Simulation summary

Formula  Symmetry  Functional  Remark  Result
Al$_{2}$LaRu$_{2}$  I4/mmm  HSE06  -  minimum optical phonon frequency ω$_{min}$ at the Γ point (imaginary modes negative) 107.3 cm^-1
Co$_{2}$Fe$_{8}$GaSn  I4/mmm  LDA  -  density of states within about 0.4 eV of the Fermi energy 1.094 states/eV per atom; near-E$_{F}$ spin polarization -30.01 %; largest atomic spin magnetic moment 2.569 μB
Pb$_{3}$S$_{2}$Se  P$\bar{3}$m1  r2SCAN  doubtful  direction-averaged hole mass m$_{h}$ (harmonic mean) 0.144 m_0
ordered In$_{0.25}$Ga$_{0.25}$Al$_{0.5}$P  Amm2  DD-RSH-CAM  -  theoretical electronic band gap 2.15 eV